Q: What does DFT-r2SCAN give for manganese mononitride in P6$_3$/mmc?
A: The volume is 9 Å³/atom.